Calculated properties

| Compound | Space group | Case | Theory | Result |
|---|---|---|---|---|
| Ta2Cl | C2/m | - | LAK | density of states within about 0.2 eV of the Fermi level 0.654 states/eV per atom; mean Fermi velocity 4.101 10⁵ m/s |
| hexagonal AgInBi$_2$ | P-6m2 | lattice parameters set to AgInSn$_2$ values | r2SCAN meta-GGA | mean distance to the nearest neighbour 2.886 Å; mean distance from the Bi site to its 6 nearest neighbours 3.000 Å |
| rhombohedral TiBi$_2$AlO$_6$ | R-3 | - | r2SCAN meta-GGA | density of states within about 0.2 eV of the Fermi level 0.308 states/eV per atom |
| rhombohedral Zr$_2$NC | R-3m | - | DFT-LDA | volume 12.1 Å³ per atom |